Computed values

At the r2SCAN level, monoclinic Hf6CN5 (C2/m) shows a 44 component of the elastic stiffness tensor in Voigt notation of 203 GPa, a 55 component of the elastic stiffness tensor in Voigt notation of 201 GPa, a 66 component of the elastic stiffness tensor in Voigt notation of 175 GPa, a 15 component of the elastic stiffness tensor in Voigt notation of -35.9 GPa, a 25 component of the elastic stiffness tensor in Voigt notation of 39.0 GPa and a 35 component of the elastic stiffness tensor in Voigt notation of 0.9 GPa.
According to r2SCAN+rVV10, monoclinic K2USnTe4 (P2/m) has a size of the spin moment per uranium atom with spin-orbit interaction included of 2.05 μB.
According to r2SCAN, Ca3Pd4Bi2As2 (P-3m1) has a plasma frequency of 3.20 eV, a vF,rms of 5.83 ×10⁵ m/s, a ρλ of 29.0 ×10⁻¹⁶ Ω m², a lowest plasma frequency ωp of 0.97 eV, a maximum plasma frequency of 3.86 eV and a resistivity scaling figure of merit ρλ for the best axis of 20.0 ×10⁻¹⁶ Ω m².
At the r2SCAN+rVV10 level, triclinic C8H7N3O3S (P-1) shows a conduction-band effective mass of 6.20 mₑ.